bare MgO(100) surface with no adsorbates, band of the antisymmetric C-H stretch of CH3 bonded to Si (4 modes per cell) at the reacting site after the step SiMe3(NMe2) → SiMe3* + NMe2*, 1.4 nm² supercell / r2SCAN+rVV10 (remark: such values missed their lab check in r2SCAN+rVV10; the product may have lower forms) / intensity-weighted average harmonic wavenumber: 3097 cm-1 / anharmonic wavenumber estimated from a Morse potential: 2968 cm-1 / harmonic wavenumber after deuteration (H → D): 2288 cm-1
Si replacing Cu at the Σ5 [001](210) symmetrical tilt boundary of fcc Cu, uniaxial tensile strain along the GB normal at 0 K with fixed transverse dimensions, one silicon atom per 0.14 nm² of GB, bicrystal of 30 sites, 3.6 Å wide at its narrowest, 12 Å between GBs / RPBE (remark: not checked against measurements; the boundary with Si gave way in part first, so it may depend much on the loading steps; too small to tell from the scatter between runs) / relative change in ideal tensile strength, (σ_max − σ_max(clean GB))/σ_max(clean GB): -8.1 %
hexagonal AlN in P6₃mc, Al knock-on, wurtzite lattice, 4 N nearest neighbours, simulation cell of 192 atoms at 0 K, initial velocity at roughly 3° to [10-10] and 59° to the direction towards a bonded neighbour, along a line passing 0.5 Å from the N atom 3.6 Å in front / r2SCAN molecular dynamics / largest single-atom E_kin excluding the struck atom, following a recoil of 11.9 eV: 2.8 eV / largest single-atom E_kin excluding the struck atom, following a recoil of 14.3 eV: 3.1 eV / largest single-atom E_kin excluding the struck atom, following a recoil of 17.2 eV: 3.5 eV / largest single-atom E_kin excluding the struck atom, following a recoil of 20.6 eV: 3.7 eV / largest single-atom E_kin excluding the struck atom, following a recoil of 24.8 eV: 4.0 eV / largest single-atom E_kin excluding the struck atom, following a recoil of 29.7 eV: 4.3 eV
amorphous In-Ga-Zn oxide (In:Ga:Zn = 1:3:6), O atom (neighbours Ga at 1.84 Å (which has 4 O), Zn at 1.93 Å (4 O), In at 2.21 Å (6 O); 3.0 Å from the defect) at an O vacancy (charge +2; the missing O was bonded to 1 Ga and 3 Zn; nearest metals Zn at 2.0 Å, Zn at 2.0 Å, Ga at 2.2 Å, Zn at 2.8 Å and Ga at 3.0 Å) / DFT (r2SCAN) (remark: not checked against measurements; a learned potential made the glass; includes a lasting rearrangement of the glass; without the cell's charged background, about 0.2 eV higher per unit of positive charge; with the core hole its sign may differ) / O 1s binding energy shift without final-state effects, relative to the O average in the defect-free film: -0.33 eV / initial-state O 1s core-level binding energy shift relative to the same atom in the defect-free structure: -0.97 eV
an intermediate of the gas-phase ligand exchange WOF4 + Al(CH3)2Cl → WOClF3 + Al(CH3)2F, singlet, with both the old and the new bonds / ωB97M-V//ωB97X-D3(BJ) (remark: not checked against measurements) / relative enthalpy at 298 K (vs. separated reactants): -104.5 kJ mol⁻¹
a-LaAlO₃, reaction La-O + CH3OH → La-OCH3 + H-O of one molecule with one La-O bond, for one 2.33 Å bond chosen as representative, with 7 O around the La under attack and 1 Al plus 2 La around the leaving O, at 98° and 131° to the bond / rev-vdW-DF2 on r2SCAN+rVV10 geometries (remark: the same calculation in r2SCAN+rVV10 missed its lab check on reaction energies; a learned potential made the glass; other bonds change too; the search is unsure in glasses with a metal; the attacked bond doesn't fully break; includes a lasting rearrangement of the glass) / E(product) − E(empty glass) − E(free molecule): 1.19 eV
pristine Mo(110) slab, band of the C-H stretch of CH3 bonded to Mo and Si (the lower in wavenumber of 2 such; 2 modes per cell) at the reacting site before the step Cl* + SiMe3* → SiMe3Cl (earlier: SiMe3Cl dissociates at its bond to Cl), 1.1 nm² supercell / rev-vdW-DF2 / mean bond length ⟨r⟩ of the stretching bonds: 1.138 Å
Al₂O₃/GaN(0001) interface with a nearby oxygen vacancy, 4.8 Å into the amorphous Al2O3 from interface 1, the Ga face, (0001), of GaN against Al2O3, total charge +2, reaction: H in the O vacancy + H on a nearby anion → the vacancy + H2 / r2SCAN + harmonic transition-state theory (remark: one path at one site in one model; only H's modes are counted, with one too many at the saddle; no tunnelling; not checked against measurements) / deuterium kinetic isotope effect (k_H/k_D) on the forward rate constant at 125 °C: 2.8 / deuterium kinetic isotope effect (k_H/k_D) on the forward rate constant at 400 °C: 1.7 / reverse H/D kinetic isotope effect at 125 °C: 1.7 / reverse H/D kinetic isotope effect at 400 °C: 1.5